First-principles data

hydroxylated α-Al2O3(0001), with 15.3 bridging OH per nm², then modified (added HF: 0.7 per nm²), recoil ejection of F from the surface, kick along the outward normal to the F atom, which has 2 F-Al bonds to the surface and lies 3.22 Å below the highest atom, 1.37 nm² cell at 0 K by DFT-r2SCAN → ⟨d(F-Al)⟩ to the surface before the kick 1.84 Å, QTAIM charge of the kicked F atom prior to the kick -0.89 e, average Bader charge on the bonded Al neighbours prior to recoil 2.51 e